{"compound": "Ca₄NiPdRh₂Zn₂", "space_group": "Cm", "method": "AM05", "remark": "doubtful: it includes the strain energy of another functional's geometry", "E_mix (ref. Ca₂RhPdZn and Ca₂RhNiZn, both Imm2) [meV per atom]": 3.464}